Calculated properties

r2SCAN+rVV10 predicts that the etch step (*Si)3Si• + BCl3(g) → (*Si)3SiCl + BCl2(g) (the dangling bond taking Cl from BCl3) on H-Si(111) surface with each top Si atom singly terminated (1.15 nm² cell) (remark: its k-points omit Γ, so the gap may be too wide) has an energy of the highest occupied state of the initial slab, referenced to vacuum of -5.06 eV, an E_LUMO − E_vac of the slab before reaction of -3.95 eV and a vacuum-aligned highest occupied level of the product slab, free of gaseous products of -5.25 eV.

r2SCAN+rVV10 predicts that the etch step (*O)2Si(OH)2 + H2O(g) + H2O(g) → (*O)Si(OH)3 + *OH + H2O(g) (H2O breaking the Si-O back bond, with a second H2O as the proton's relay; once the site has reacted with 1 H2O) on amorphous SiO2 with 4.1 OH per nm² (at the Si that starts bonded to O at 1.61, O at 1.63, O at 1.63 and O at 1.63 Å, whose 1.63 Å bond breaks, 1.45 nm² cell) (remark: one patch of a glass that a learned potential made; one site of one small amorphous model; the surface is metastable, as it has a lower form) has a vacuum-aligned highest occupied level of the product slab, free of gaseous products of -8.38 eV, a vacuum-referenced energy of the slab's lowest unoccupied state after reaction and desorption of any volatile product of -1.94 eV and a Δμ per cell along the outward normal (final minus initial surface, any gaseous product removed) of -0.17 e Å.

r2SCAN+rVV10 gives the reaction N-AlMeCl* + NH2 → N-AlCl(CH2)* + NH3 (hydrogen abstraction by a radical; following N-H* + AlMe2Cl → N-AlMeCl* + CH4; the grafted Al is bonded to one N and one NH2 of the surface) on AlN(10-10), with one NH2 on each top Al and one H on each top N (0.93 nm² cell) an energy of the slab's highest occupied state with respect to vacuum prior to reaction of -5.77 eV, a vacuum-referenced LUMO level of the slab prior to the reaction of -1.59 eV and an outward dipole moment of the cell at the transition state relative to the unreacted surface of 0.17 e Å.

r2SCAN+rVV10 gives the etch step (*N)3SiF + HF(g) → (*N)2SiF2 + *NH (HF breaking the Si-N back bond) on amorphous Si3N4 with 4.3 NH2 and 4.3 NH per nm² (at the Si that starts bonded to F at 1.61, N at 1.74, N at 1.74 and N at 1.75 Å, whose 1.75 Å bond breaks, 1.16 nm² cell) (remark: one patch of a glass that a learned potential made; one site of one small amorphous model; the surface is metastable, as it has a lower form) an energy of the highest occupied state of the initial slab, referenced to vacuum of -4.72 eV and an E_LUMO − E_vac of the slab before reaction of -0.86 eV.

r2SCAN+rVV10 gives the reaction Si2H6(g) → SiH3* + SiH3* (dissociative adsorption; SiH3 goes to the In atom and SiH3 to the P atom) at two top atoms that surface each other across a trough (bare In and bare P) on clean InP(110) surface (1.47 nm² cell) (remark: its k-points omit Γ, so the gap may be too wide) an energy of the slab's highest occupied state with respect to vacuum prior to reaction of -5.61 eV and a vacuum-referenced LUMO level of the slab prior to the reaction of -3.66 eV.

r2SCAN+rVV10 predicts that the etch step CH3Cl(g) → CH3 (on 1 O) + Cl (on 2 Zn) (CH3Cl breaking its C-Cl bond) on ZnO(10-10) (wurtzite, P6_3mc, clean surface) (1.34 nm² cell) has an energy of the highest occupied state of the initial slab, referenced to vacuum of -5.91 eV, an E_LUMO − E_vac of the slab before reaction of -4.68 eV and an outward dipole moment of the cell at the TS relative to the unreacted surface of -0.04 e Å.

r2SCAN+rVV10 gives an inhibitor layer of pyridine (bound by pyridine + H* → C5H6N*) on a-TiO₂ (4.1 OH/nm²) (1.46 nm² cell, 0.7 molecules per nm²) (remark: one patch of a glass that a learned potential made) a slab E_HOMO (vacuum level = 0) of -7.33 eV and a conduction band minimum of the slab relative to vacuum of -4.12 eV.

r2SCAN+rVV10 predicts that bare buckled-dimer Ge(100), p(2×2) cell, following hydrogen adsorption to 12.5 × 10¹⁴ cm⁻² (1.28 nm² cell) (remark: a rebuilt layer, which a real surface needn't reach; this method missed its lab check on level shifts) has a vacuum-referenced valence-band maximum (VBM) of the slab of -4.91 eV and a conduction band minimum of the slab relative to vacuum of -3.27 eV.

r2SCAN+rVV10 predicts that the etch step *Ga + *OH + HCl(g) → *Ga-Cl + H2O(g) (HCl turning OH into H2O) on GaN(10-10), with one OH on each top Ga and one H on each top N (0.99 nm² cell) has an energy of the highest occupied state of the initial slab, referenced to vacuum of -6.52 eV, an E_LUMO − E_vac of the slab before reaction of -3.64 eV, a vacuum-aligned highest occupied level of the product slab, free of gaseous products of -6.80 eV and a vacuum-referenced energy of the slab's lowest unoccupied state after reaction and desorption of any volatile product of -3.91 eV.

r2SCAN+rVV10 gives β-ZrF₄ (-111) surface (1.80 nm² cell) a vacuum-referenced valence-band maximum (VBM) of the slab of -10.10 eV and a conduction band minimum of the slab relative to vacuum of -4.57 eV.

r2SCAN+rVV10 predicts that an initially bare amorphous InGaZnO₄ slab with 1.7 O/nm² removed and 2 F added in place of each (1.16 nm² cell) (remark: one patch of a glass that a learned potential made) has a vacuum-referenced valence-band maximum (VBM) of the slab of -7.38 eV and a conduction band minimum of the slab relative to vacuum of -5.46 eV.

r2SCAN+rVV10 predicts that the etch step (*C)3SiF + HF(g) → (*C)2SiF2 + *CH (HF breaking the Si-C back bond) on 4H-SiC(0001) surface with each topmost Si atom terminated by one F atom (0.98 nm² cell) (remark: on the hexagonally stacked one of this polytype's two terraces) has an energy of the highest occupied state of the initial slab, referenced to vacuum of -8.52 eV, an E_LUMO − E_vac of the slab before reaction of -5.74 eV and an outward dipole moment of the cell at the TS relative to the unreacted surface of 0.06 e Å.

HSE06//r2SCAN+rVV10 gives bare bixbyite In2O3(111) (1.78 nm² cell) a vacuum-referenced valence-band maximum (VBM) of the slab of -7.18 eV and a conduction band minimum of the slab relative to vacuum of -4.80 eV.

r2SCAN+rVV10 gives initially clean diamond(100)-(2×1) with symmetric dimers after adsorption of 19.8 H atoms per nm² (1.01 nm² cell) (remark: a rebuilt layer, which a real surface needn't reach; r2SCAN+rVV10's magnetism here may be an artefact; this method missed its lab check on level shifts) a vacuum-referenced valence-band maximum (VBM) of the slab of -4.28 eV and a conduction band minimum of the slab relative to vacuum of -0.42 eV.

r2SCAN+rVV10 gives the reaction O-H* + AlMe2Cl → O-AlMeCl* + CH4 (first ligand exchange) on hydroxylated monoclinic HfO2(-111), with 2.3 terminal OH and 2.3 bridging OH per nm² (1.31 nm² cell) a vacuum-aligned highest occupied eigenvalue of the slab in the final state without any gas-phase product of -7.16 eV, an E_LUMO − E_vac of the slab after reaction, with any gaseous byproduct removed of -2.33 eV and a Δμz per cell (z outward, surface after the step minus surface before, any gaseous product removed) of -0.11 e Å.

HSE06//r2SCAN+rVV10 gives Si0.5Ge0.5(100)-(2×1), with one H on each dimer atom, after replacing 0.8 H per nm² by Cl (1.23 nm² cell) (remark: one random arrangement of the alloy; r2SCAN+rVV10 missed its lab check on level shifts) a vacuum-referenced valence-band maximum (VBM) of the slab of -5.45 eV and a conduction band minimum of the slab relative to vacuum of -3.61 eV.